Relaxed structures from a DFT study of atomic H adsorbed on Rh(211) precovered with 1.7 (MeCp) per nm²

They can include metastable forms and reference structures, such as a clean host or a free molecule. Learned potentials proposed many of the starting structures, and made any amorphous part.

A slab (C18H22Rh120), relaxed in rev-vdW-DF2 with the first 60 atoms held:
160
Lattice="13.4753 0 0 -2.6951 13.2031 0 0 0 25" pbc="T T F"
Rh 6.738 0 6
Rh -0.27 1.32 6
Rh 6.199 2.641 6
Rh -0.808 3.961 6
Rh 5.66 5.281 6
Rh -1.347 6.601 6
Rh 5.121 7.922 6
Rh -1.887 9.242 6
Rh 4.582 10.562 6
Rh -2.426 11.883 6
Rh 2.156 0.44 6.778
Rh 8.624 1.76 6.778
Rh 1.617 3.081 6.778
Rh 8.085 4.401 6.778
Rh 1.078 5.721 6.778
Rh 7.546 7.042 6.778
Rh 0.539 8.362 6.778
Rh 7.007 9.682 6.778
Rh 0 11.002 6.778
Rh 6.468 12.323 6.778
Rh 11.05 0.88 7.556
Rh 4.043 2.2 7.556
Rh 10.511 3.521 7.556
Rh 3.504 4.841 7.556
Rh 9.972 6.161 7.556
Rh 2.965 7.482 7.556
Rh 9.433 8.802 7.556
Rh 2.426 10.122 7.556
Rh 8.894 11.443 7.556
Rh 1.887 12.763 7.556
Rh 0 0 8.334
Rh 6.468 1.32 8.334
Rh -0.539 2.641 8.334
Rh 5.929 3.961 8.334
Rh -1.078 5.281 8.334
Rh 5.39 6.601 8.334
Rh -1.617 7.922 8.334
Rh 4.851 9.242 8.334
Rh -2.156 10.562 8.334
Rh 4.312 11.883 8.334
Rh 8.894 0.44 9.112
Rh 1.887 1.76 9.112
Rh 8.355 3.081 9.112
Rh 1.347 4.401 9.112
Rh 7.816 5.721 9.112
Rh 0.808 7.042 9.112
Rh 7.277 8.362 9.112
Rh 0.27 9.682 9.112
Rh 6.738 11.002 9.112
Rh -0.269 12.323 9.112
Rh 4.312 0.88 9.89
Rh 10.78 2.2 9.89
Rh 3.773 3.521 9.89
Rh 10.241 4.841 9.89
Rh 3.234 6.161 9.89
Rh 9.702 7.482 9.89
Rh 2.695 8.802 9.89
Rh 9.163 10.122 9.89
Rh 2.156 11.443 9.89
Rh 8.624 12.763 9.89
Rh 13.193 1.317 10.661
Rh 6.185 2.635 10.661
Rh 12.649 3.955 10.662
Rh 5.641 5.281 10.663
Rh 12.107 6.599 10.656
Rh 5.107 7.921 10.652
Rh 11.574 9.239 10.655
Rh 4.568 10.559 10.663
Rh 11.032 11.883 10.666
Rh 4.029 13.199 10.662
Rh 2.139 0.448 11.411
Rh 8.613 1.74 11.411
Rh 1.606 3.069 11.412
Rh 8.065 4.395 11.394
Rh 1.052 5.705 11.399
Rh 7.516 7.057 11.429
Rh 0.517 8.358 11.392
Rh 6.982 9.67 11.434
Rh -0.026 11.007 11.399
Rh 6.446 12.321 11.428
Rh 11.053 0.875 12.189
Rh 4.045 2.199 12.194
Rh 10.516 3.511 12.193
Rh 3.512 4.828 12.204
Rh 9.966 6.175 12.188
Rh 2.964 7.475 12.185
Rh 9.427 8.803 12.18
Rh 2.426 10.129 12.181
Rh 8.892 11.446 12.209
Rh 1.886 12.783 12.204
Rh 0.002 0.003 13.031
Rh 6.465 1.325 13.034
Rh -0.536 2.639 13.024
Rh 5.92 3.95 13.027
Rh 12.387 5.294 13.035
Rh 5.38 6.594 13.018
Rh 11.854 7.932 13.036
Rh 4.839 9.24 13.022
Rh 11.312 10.559 13.027
Rh 4.302 11.894 13.038
Rh 8.324 3.093 13.676
Rh 1.31 4.432 13.679
Rh 7.79 5.68 13.668
Rh 0.777 7.052 13.696
Rh 0.247 9.67 13.695
Rh 6.712 10.997 13.673
Rh -0.288 12.286 13.679
Rh 1.824 1.76 13.812
Rh 8.833 0.445 13.854
Rh 7.219 8.335 13.897
Rh 10.189 4.824 14.395
Rh 3.165 6.178 14.437
Rh 2.634 8.801 14.44
Rh 9.161 10.098 14.435
Rh 2.099 11.399 14.414
Rh 4.229 0.841 14.486
Rh 10.723 2.217 14.46
Rh 3.693 3.518 14.468
Rh 9.653 7.43 14.47
Rh 8.562 12.755 14.463
H 3.359 7.574 15.492
C 8.989 0.526 16.031
C 1.895 1.829 15.962
C 7.193 7.575 15.983
C 7.169 9.005 16.036
H 6.316 6.937 16.098
H 0.847 1.651 16.228
H 6.261 9.591 16.192
C 2.927 0.81 16.252
H 6.918 1.065 16.265
C 9.649 1.839 16.277
C 2.536 3.133 16.26
C 8.566 7.137 16.309
C 8.528 9.491 16.35
H 4.509 12.519 16.305
C 7.366 12.728 16.262
C 9.379 8.303 16.535
H -0.017 12.987 16.525
C 11.299 0.193 16.551
C 7.616 0.29 16.611
C 4.153 1.472 16.582
C 11.042 1.634 16.554
H 9.073 2.71 16.597
C 3.921 2.922 16.592
H 1.963 4.015 16.553
H 7.114 11.716 16.577
H 8.778 6.152 16.732
H 5.859 3.804 16.927
H 11.328 9.14 16.931
H 11.711 2.361 17.016
H 8.687 10.371 16.984
H 9.478 12.943 17.024
H 4.983 1.011 17.118
H 4.494 4.918 17.182
H 11.218 7.386 17.197
C 4.828 3.878 17.309
C 10.672 8.335 17.294
H 7.663 0.321 17.718
H 4.853 3.649 18.39
H 10.477 8.512 18.368

A slab (C18H22Rh120), relaxed in rev-vdW-DF2 with the first 60 atoms held:
160
Lattice="13.4753 0 0 -2.6951 13.2031 0 0 0 25" pbc="T T F"
Rh 6.738 0 6
Rh -0.27 1.32 6
Rh 6.199 2.641 6
Rh -0.808 3.961 6
Rh 5.66 5.281 6
Rh -1.347 6.601 6
Rh 5.121 7.922 6
Rh -1.887 9.242 6
Rh 4.582 10.562 6
Rh -2.426 11.883 6
Rh 2.156 0.44 6.778
Rh 8.624 1.76 6.778
Rh 1.617 3.081 6.778
Rh 8.085 4.401 6.778
Rh 1.078 5.721 6.778
Rh 7.546 7.042 6.778
Rh 0.539 8.362 6.778
Rh 7.007 9.682 6.778
Rh 0 11.002 6.778
Rh 6.468 12.323 6.778
Rh 11.05 0.88 7.556
Rh 4.043 2.2 7.556
Rh 10.511 3.521 7.556
Rh 3.504 4.841 7.556
Rh 9.972 6.161 7.556
Rh 2.965 7.482 7.556
Rh 9.433 8.802 7.556
Rh 2.426 10.122 7.556
Rh 8.894 11.443 7.556
Rh 1.887 12.763 7.556
Rh 0 0 8.334
Rh 6.468 1.32 8.334
Rh -0.539 2.641 8.334
Rh 5.929 3.961 8.334
Rh -1.078 5.281 8.334
Rh 5.39 6.601 8.334
Rh -1.617 7.922 8.334
Rh 4.851 9.242 8.334
Rh -2.156 10.562 8.334
Rh 4.312 11.883 8.334
Rh 8.894 0.44 9.112
Rh 1.887 1.76 9.112
Rh 8.355 3.081 9.112
Rh 1.347 4.401 9.112
Rh 7.816 5.721 9.112
Rh 0.808 7.042 9.112
Rh 7.277 8.362 9.112
Rh 0.27 9.682 9.112
Rh 6.738 11.002 9.112
Rh -0.269 12.323 9.112
Rh 4.312 0.88 9.89
Rh 10.78 2.2 9.89
Rh 3.773 3.521 9.89
Rh 10.241 4.841 9.89
Rh 3.234 6.161 9.89
Rh 9.702 7.482 9.89
Rh 2.695 8.802 9.89
Rh 9.163 10.122 9.89
Rh 2.156 11.443 9.89
Rh 8.624 12.763 9.89
Rh 6.721 0.004 10.662
Rh 13.19 1.32 10.661
Rh 6.188 2.64 10.662
Rh 12.657 3.955 10.662
Rh 5.647 5.277 10.666
Rh 12.109 6.597 10.659
Rh 5.108 7.918 10.658
Rh 11.57 9.238 10.659
Rh 4.566 10.558 10.652
Rh 11.03 11.883 10.663
Rh 2.127 0.448 11.419
Rh 8.607 1.78 11.422
Rh 1.604 3.066 11.418
Rh 8.075 4.391 11.426
Rh 1.056 5.709 11.404
Rh 7.526 7.039 11.425
Rh 0.52 8.352 11.389
Rh 6.986 9.662 11.415
Rh -0.022 11.008 11.387
Rh 6.438 12.318 11.399
Rh 11.048 0.895 12.192
Rh 4.041 2.2 12.191
Rh 10.513 3.524 12.186
Rh 3.512 4.826 12.198
Rh 9.973 6.167 12.211
Rh 2.967 7.472 12.19
Rh 9.431 8.798 12.187
Rh 2.42 10.129 12.172
Rh 8.898 11.433 12.191
Rh 1.882 12.79 12.197
Rh 13.467 0.004 13.04
Rh 6.462 1.325 13.024
Rh -0.54 2.65 13.038
Rh 5.928 3.952 13.025
Rh -1.079 5.291 13.028
Rh 5.385 6.599 13.028
Rh -1.615 7.927 13.035
Rh 4.839 9.243 13.024
Rh 11.319 10.553 13.029
Rh 4.292 11.883 13.027
Rh 8.867 0.404 13.667
Rh 1.318 4.416 13.675
Rh 7.791 5.714 13.671
Rh 0.769 7.049 13.73
Rh 0.244 9.68 13.681
Rh 6.7 11.017 13.673
Rh -0.289 12.29 13.671
Rh 1.833 1.747 13.835
Rh 7.204 8.366 13.841
Rh 8.302 3.057 13.899
Rh 10.242 4.822 14.437
Rh 3.182 6.15 14.437
Rh 2.634 8.833 14.44
Rh 2.108 11.402 14.404
Rh 8.567 12.748 14.397
Rh 4.239 0.838 14.49
Rh 10.736 2.15 14.476
Rh 3.713 3.524 14.467
Rh 9.622 7.477 14.465
Rh 9.089 10.137 14.459
H 2.038 7.306 15.23
C 1.99 1.793 15.996
C 8.278 2.294 15.984
C 8.241 3.724 16.033
C 7.309 8.449 16.016
H 7.408 1.645 16.094
H 7.33 4.307 16.184
C 8.387 7.453 16.249
C 3.047 0.794 16.314
H 0.952 1.587 16.281
C 9.652 1.867 16.316
C 2.589 3.119 16.269
C 9.596 4.223 16.348
H 5.535 7.221 16.274
H 5.216 8.966 16.276
C 7.965 9.764 16.262
H -0.772 12.143 16.278
C 10.454 3.042 16.539
C 4.267 1.511 16.581
C 3.983 2.946 16.567
H 1.992 3.988 16.553
H 8.139 6.438 16.559
C 9.619 8.124 16.553
C 5.936 8.196 16.595
C 9.356 9.564 16.556
H 7.385 10.637 16.568
H 9.869 0.888 16.748
H 12.412 3.865 16.92
H 0.874 11.987 16.946
C -0.001 12.652 16.883
H 4.625 3.687 17.047
H 9.745 5.105 16.982
H 10.492 7.678 17.031
H 10.019 10.291 17.026
H 5.135 1.081 17.085
H 12.265 2.124 17.265
C 11.739 3.088 17.311
H 5.986 8.205 17.701
H -0.409 12.779 17.904
H 11.537 3.317 18.373

A slab (C18H22Rh120), relaxed in rev-vdW-DF2 with the first 60 atoms held:
160
Lattice="13.4753 0 0 -2.6951 13.2031 0 0 0 25" pbc="T T F"
Rh 6.738 0 6
Rh -0.27 1.32 6
Rh 6.199 2.641 6
Rh -0.808 3.961 6
Rh 5.66 5.281 6
Rh -1.347 6.601 6
Rh 5.121 7.922 6
Rh -1.887 9.242 6
Rh 4.582 10.562 6
Rh -2.426 11.883 6
Rh 2.156 0.44 6.778
Rh 8.624 1.76 6.778
Rh 1.617 3.081 6.778
Rh 8.085 4.401 6.778
Rh 1.078 5.721 6.778
Rh 7.546 7.042 6.778
Rh 0.539 8.362 6.778
Rh 7.007 9.682 6.778
Rh 0 11.002 6.778
Rh 6.468 12.323 6.778
Rh 11.05 0.88 7.556
Rh 4.043 2.2 7.556
Rh 10.511 3.521 7.556
Rh 3.504 4.841 7.556
Rh 9.972 6.161 7.556
Rh 2.965 7.482 7.556
Rh 9.433 8.802 7.556
Rh 2.426 10.122 7.556
Rh 8.894 11.443 7.556
Rh 1.887 12.763 7.556
Rh 0 0 8.334
Rh 6.468 1.32 8.334
Rh -0.539 2.641 8.334
Rh 5.929 3.961 8.334
Rh -1.078 5.281 8.334
Rh 5.39 6.601 8.334
Rh -1.617 7.922 8.334
Rh 4.851 9.242 8.334
Rh -2.156 10.562 8.334
Rh 4.312 11.883 8.334
Rh 8.894 0.44 9.112
Rh 1.887 1.76 9.112
Rh 8.355 3.081 9.112
Rh 1.347 4.401 9.112
Rh 7.816 5.721 9.112
Rh 0.808 7.042 9.112
Rh 7.277 8.362 9.112
Rh 0.27 9.682 9.112
Rh 6.738 11.002 9.112
Rh -0.269 12.323 9.112
Rh 4.312 0.88 9.89
Rh 10.78 2.2 9.89
Rh 3.773 3.521 9.89
Rh 10.241 4.841 9.89
Rh 3.234 6.161 9.89
Rh 9.702 7.482 9.89
Rh 2.695 8.802 9.89
Rh 9.163 10.122 9.89
Rh 2.156 11.443 9.89
Rh 8.624 12.763 9.89
Rh 13.193 1.315 10.667
Rh 6.179 2.635 10.66
Rh 12.654 3.956 10.653
Rh 5.641 5.277 10.657
Rh 12.111 6.597 10.653
Rh 5.097 7.921 10.665
Rh 11.571 9.246 10.662
Rh 4.564 10.56 10.664
Rh 11.038 11.882 10.661
Rh 4.032 13.195 10.659
Rh 2.145 0.429 11.426
Rh 8.601 1.744 11.397
Rh 1.594 3.078 11.426
Rh 8.064 4.394 11.382
Rh 1.056 5.701 11.417
Rh 7.521 7.049 11.387
Rh 0.508 8.357 11.403
Rh 6.972 9.689 11.428
Rh -0.016 11.021 11.422
Rh 6.452 12.305 11.416
Rh 11.056 0.861 12.197
Rh 4.042 2.206 12.209
Rh 10.511 3.51 12.174
Rh 3.502 4.835 12.186
Rh 9.965 6.171 12.174
Rh 2.967 7.472 12.195
Rh 9.427 8.828 12.199
Rh 2.424 10.136 12.196
Rh 8.891 11.443 12.191
Rh 1.888 12.767 12.184
Rh 6.465 1.329 13.029
Rh 12.929 2.64 13.033
Rh 5.929 3.964 13.035
Rh 12.378 5.272 13.023
Rh 5.397 6.584 13.025
Rh 11.839 7.922 13.027
Rh 11.305 10.572 13.02
Rh 4.314 11.902 13.036
Rh 10.78 13.195 13.024
Rh 4.862 9.247 13.078
Rh 8.871 0.472 13.684
Rh 1.859 1.752 13.67
Rh 8.334 3.09 13.692
Rh 7.802 5.705 13.687
Rh 0.764 7.05 13.677
Rh 7.275 8.318 13.676
Rh 0.233 9.649 13.669
Rh 1.274 4.406 13.842
Rh 6.7 11.005 13.836
Rh -0.324 12.298 13.902
Rh 4.309 0.862 14.436
Rh 10.718 2.226 14.409
Rh 10.18 4.829 14.411
Rh 9.661 7.433 14.41
Rh 2.614 8.782 14.405
Rh 3.692 3.512 14.464
Rh 3.162 6.165 14.456
Rh 9.097 10.084 14.492
Rh 2.108 11.402 14.474
Rh 8.571 12.778 14.473
H 4.322 9.133 14.736
C 1.381 4.488 16.016
C 6.847 11.046 15.998
C -0.346 11.53 15.986
C -0.383 12.961 16.036
H -1.215 10.88 16.096
H 1.401 0.34 16.191
C 2.458 3.49 16.25
C 3.668 0.257 16.349
H -0.395 3.263 16.276
H -0.71 5.009 16.285
C 2.039 5.803 16.261
H 6.772 8.192 16.269
C 7.901 10.044 16.315
H 5.808 10.842 16.285
C 1.029 11.104 16.314
C 7.448 12.37 16.275
C 1.832 12.278 16.536
H 9.548 0.034 16.566
H 2.209 2.476 16.561
C 0.009 4.236 16.599
C 3.692 4.161 16.552
C 3.43 5.6 16.553
H 1.46 6.677 16.566
C 9.122 10.757 16.583
C 8.842 12.192 16.571
H 1.25 10.122 16.738
H 8.415 8.031 16.943
C 7.542 8.698 16.879
H 3.791 13.102 16.913
H 3.817 1.139 16.982
H 4.565 3.713 17.03
H 4.095 6.328 17.02
H 9.989 10.324 17.087
H 9.486 12.931 17.051
H 3.646 11.357 17.245
C 3.121 12.321 17.302
H 0.063 4.242 17.706
H 7.128 8.823 17.898
H 2.925 12.541 18.367

A slab (C18H22Rh120), relaxed in rev-vdW-DF2 with the first 60 atoms held:
160
Lattice="13.4753 0 0 -2.6951 13.2031 0 0 0 25" pbc="T T F"
Rh 6.738 0 6
Rh -0.27 1.32 6
Rh 6.199 2.641 6
Rh -0.808 3.961 6
Rh 5.66 5.281 6
Rh -1.347 6.601 6
Rh 5.121 7.922 6
Rh -1.887 9.242 6
Rh 4.582 10.562 6
Rh -2.426 11.883 6
Rh 2.156 0.44 6.778
Rh 8.624 1.76 6.778
Rh 1.617 3.081 6.778
Rh 8.085 4.401 6.778
Rh 1.078 5.721 6.778
Rh 7.546 7.042 6.778
Rh 0.539 8.362 6.778
Rh 7.007 9.682 6.778
Rh 0 11.002 6.778
Rh 6.468 12.323 6.778
Rh 11.05 0.88 7.556
Rh 4.043 2.2 7.556
Rh 10.511 3.521 7.556
Rh 3.504 4.841 7.556
Rh 9.972 6.161 7.556
Rh 2.965 7.482 7.556
Rh 9.433 8.802 7.556
Rh 2.426 10.122 7.556
Rh 8.894 11.443 7.556
Rh 1.887 12.763 7.556
Rh 0 0 8.334
Rh 6.468 1.32 8.334
Rh -0.539 2.641 8.334
Rh 5.929 3.961 8.334
Rh -1.078 5.281 8.334
Rh 5.39 6.601 8.334
Rh -1.617 7.922 8.334
Rh 4.851 9.242 8.334
Rh -2.156 10.562 8.334
Rh 4.312 11.883 8.334
Rh 8.894 0.44 9.112
Rh 1.887 1.76 9.112
Rh 8.355 3.081 9.112
Rh 1.347 4.401 9.112
Rh 7.816 5.721 9.112
Rh 0.808 7.042 9.112
Rh 7.277 8.362 9.112
Rh 0.27 9.682 9.112
Rh 6.738 11.002 9.112
Rh -0.269 12.323 9.112
Rh 4.312 0.88 9.89
Rh 10.78 2.2 9.89
Rh 3.773 3.521 9.89
Rh 10.241 4.841 9.89
Rh 3.234 6.161 9.89
Rh 9.702 7.482 9.89
Rh 2.695 8.802 9.89
Rh 9.163 10.122 9.89
Rh 2.156 11.443 9.89
Rh 8.624 12.763 9.89
Rh 13.191 1.317 10.65
Rh 6.179 2.64 10.663
Rh 12.65 3.964 10.661
Rh 5.644 5.28 10.661
Rh 12.117 6.601 10.662
Rh 5.111 7.916 10.66
Rh 11.576 9.237 10.667
Rh 4.562 10.559 10.661
Rh 11.038 11.879 10.65
Rh 4.025 13.198 10.659
Rh 2.134 0.419 11.416
Rh 8.602 1.765 11.39
Rh 1.588 3.076 11.399
Rh 8.055 4.408 11.419
Rh 1.061 5.74 11.421
Rh 7.531 7.025 11.417
Rh 0.527 8.35 11.427
Rh 6.984 9.668 11.399
Rh -0.023 10.999 11.425
Rh 6.446 12.316 11.392
Rh 11.043 0.89 12.174
Rh 4.046 2.189 12.192
Rh 10.507 3.547 12.196
Rh 3.502 4.856 12.193
Rh 9.969 6.16 12.191
Rh 2.967 7.485 12.185
Rh 9.441 8.781 12.197
Rh 2.424 10.129 12.213
Rh 8.895 11.433 12.174
Rh 1.884 12.756 12.19
Rh 6.464 1.322 13.018
Rh 12.918 2.641 13.027
Rh 5.922 3.967 13.041
Rh 12.391 5.286 13.023
Rh 5.391 6.61 13.038
Rh 11.856 7.91 13.026
Rh 4.848 9.238 13.019
Rh 11.31 10.564 13.031
Rh 10.767 13.201 13.027
Rh 4.282 11.88 13.061
Rh 8.885 0.454 13.727
Rh 1.846 1.775 13.673
Rh 8.338 3.047 13.673
Rh 1.322 4.365 13.668
Rh 7.253 8.389 13.682
Rh 0.237 9.671 13.67
Rh 6.736 10.991 13.733
Rh 7.763 5.71 13.833
Rh -0.349 12.328 13.841
Rh 0.755 7.016 13.903
Rh 10.74 2.163 14.407
Rh 3.715 3.504 14.397
Rh 2.69 8.783 14.438
Rh 9.11 10.14 14.408
Rh 8.594 12.76 14.412
Rh 4.235 0.893 14.461
Rh 10.172 4.803 14.489
Rh 3.193 6.112 14.475
Rh 9.641 7.487 14.471
Rh 2.053 11.43 14.474
H 5.428 12.115 14.451
C 7.918 5.748 15.994
C 0.744 6.239 15.988
C 0.686 7.669 16.034
C -0.256 12.418 16.016
H -0.116 5.577 16.097
H -0.233 8.238 16.188
C 3.104 0.526 16.26
H 7.857 2.896 16.269
C 8.978 4.752 16.312
H 6.881 5.537 16.282
C 2.125 5.833 16.32
C 8.513 7.076 16.271
C 2.035 8.188 16.347
H -2.035 11.2 16.277
C 0.813 11.414 16.255
H -2.346 12.948 16.273
C 2.91 7.019 16.537
C 4.493 0.316 16.558
H 2.528 1.402 16.565
C 10.195 5.472 16.581
C 9.907 6.906 16.57
H 7.912 7.94 16.557
H 0.557 10.401 16.564
C 2.05 12.078 16.559
C -1.631 12.175 16.595
H 2.356 4.858 16.756
H 9.503 2.741 16.939
C 8.627 3.404 16.877
H 4.857 7.874 16.911
H 5.16 1.039 17.029
H 2.171 9.072 16.979
H 2.918 11.626 17.042
H 11.064 5.043 17.086
H 10.545 7.648 17.052
H 4.74 6.129 17.249
C 4.199 7.084 17.303
H -1.581 12.188 17.702
H 8.216 3.528 17.898
H 3.999 7.305 18.368

A slab (C18H21Rh120), relaxed in rev-vdW-DF2 with the first 60 atoms held:
159
Lattice="13.4753 0 0 -2.6951 13.2031 0 0 0 25" pbc="T T F"
Rh 6.738 0 6
Rh -0.27 1.32 6
Rh 6.199 2.641 6
Rh -0.808 3.961 6
Rh 5.66 5.281 6
Rh -1.347 6.601 6
Rh 5.121 7.922 6
Rh -1.887 9.242 6
Rh 4.582 10.562 6
Rh -2.426 11.883 6
Rh 2.156 0.44 6.778
Rh 8.624 1.76 6.778
Rh 1.617 3.081 6.778
Rh 8.085 4.401 6.778
Rh 1.078 5.721 6.778
Rh 7.546 7.042 6.778
Rh 0.539 8.362 6.778
Rh 7.007 9.682 6.778
Rh 0 11.002 6.778
Rh 6.468 12.323 6.778
Rh 11.05 0.88 7.556
Rh 4.043 2.2 7.556
Rh 10.511 3.521 7.556
Rh 3.504 4.841 7.556
Rh 9.972 6.161 7.556
Rh 2.965 7.482 7.556
Rh 9.433 8.802 7.556
Rh 2.426 10.122 7.556
Rh 8.894 11.443 7.556
Rh 1.887 12.763 7.556
Rh 0 0 8.334
Rh 6.468 1.32 8.334
Rh -0.539 2.641 8.334
Rh 5.929 3.961 8.334
Rh -1.078 5.281 8.334
Rh 5.39 6.601 8.334
Rh -1.617 7.922 8.334
Rh 4.851 9.242 8.334
Rh -2.156 10.562 8.334
Rh 4.312 11.883 8.334
Rh 8.894 0.44 9.112
Rh 1.887 1.76 9.112
Rh 8.355 3.081 9.112
Rh 1.347 4.401 9.112
Rh 7.816 5.721 9.112
Rh 0.808 7.042 9.112
Rh 7.277 8.362 9.112
Rh 0.27 9.682 9.112
Rh 6.738 11.002 9.112
Rh -0.269 12.323 9.112
Rh 4.312 0.88 9.89
Rh 10.78 2.2 9.89
Rh 3.773 3.521 9.89
Rh 10.241 4.841 9.89
Rh 3.234 6.161 9.89
Rh 9.702 7.482 9.89
Rh 2.695 8.802 9.89
Rh 9.163 10.122 9.89
Rh 2.156 11.443 9.89
Rh 8.624 12.763 9.89
Rh 13.192 1.317 10.662
Rh 6.186 2.636 10.661
Rh 12.649 3.954 10.662
Rh 5.642 5.28 10.662
Rh 12.106 6.599 10.656
Rh 5.107 7.921 10.655
Rh 11.574 9.24 10.655
Rh 4.568 10.56 10.663
Rh 11.031 11.883 10.666
Rh 4.029 13.199 10.663
Rh 2.139 0.448 11.411
Rh 8.614 1.74 11.411
Rh 1.605 3.066 11.41
Rh 8.065 4.396 11.394
Rh 1.05 5.705 11.396
Rh 7.516 7.058 11.429
Rh 0.516 8.357 11.389
Rh 6.982 9.669 11.435
Rh -0.028 11.009 11.397
Rh 6.446 12.321 11.428
Rh 11.052 0.875 12.189
Rh 4.045 2.199 12.193
Rh 10.517 3.511 12.193
Rh 3.509 4.822 12.199
Rh 9.965 6.175 12.188
Rh 2.961 7.473 12.174
Rh 9.427 8.803 12.181
Rh 2.422 10.133 12.18
Rh 8.891 11.446 12.209
Rh 1.886 12.785 12.203
Rh 0.003 0.004 13.031
Rh 6.466 1.325 13.034
Rh -0.532 2.643 13.025
Rh 5.92 3.951 13.027
Rh 12.386 5.293 13.034
Rh 5.374 6.596 13.027
Rh 11.854 7.932 13.034
Rh 4.834 9.235 13.032
Rh 11.316 10.558 13.03
Rh 4.303 11.894 13.038
Rh 8.324 3.093 13.676
Rh 1.315 4.435 13.678
Rh 7.788 5.68 13.668
Rh 0.782 7.053 13.691
Rh 0.251 9.669 13.694
Rh 6.711 10.995 13.673
Rh -0.285 12.286 13.68
Rh 1.827 1.759 13.811
Rh 8.833 0.446 13.854
Rh 7.219 8.335 13.901
Rh 10.187 4.825 14.395
Rh 3.162 6.186 14.41
Rh 2.632 8.789 14.413
Rh 9.163 10.1 14.434
Rh 2.103 11.396 14.415
Rh 4.233 0.842 14.486
Rh 10.724 2.218 14.459
Rh 3.691 3.524 14.472
Rh 9.656 7.43 14.469
Rh 8.561 12.755 14.463
C 8.992 0.531 16.032
C 1.894 1.823 15.961
C 7.207 7.573 15.989
C 7.175 9.003 16.04
H 6.334 6.929 16.106
H 0.847 1.638 16.226
H 6.266 9.586 16.198
C 2.931 0.809 16.25
H 6.925 1.077 16.271
C 9.652 1.843 16.277
C 2.528 3.129 16.26
C 8.583 7.142 16.313
H 4.506 12.529 16.295
C 7.368 12.732 16.264
C 8.533 9.496 16.35
C 9.39 8.313 16.534
H -0.008 12.984 16.524
C 11.302 0.196 16.551
C 7.619 0.295 16.61
C 4.154 1.477 16.581
C 11.046 1.637 16.553
H 9.077 2.715 16.596
C 3.913 2.926 16.593
H 1.949 4.008 16.552
H 7.116 11.72 16.58
H 8.8 6.16 16.739
H 5.844 3.822 16.94
H 11.33 9.17 16.928
H 11.715 2.365 17.013
H 8.689 10.377 16.983
H 9.481 12.947 17.023
H 4.986 1.02 17.118
H 4.469 4.923 17.197
H 11.244 7.413 17.176
C 4.811 3.885 17.319
C 10.687 8.353 17.287
H 7.666 0.316 17.717
H 4.833 3.651 18.399
H 10.496 8.516 18.363
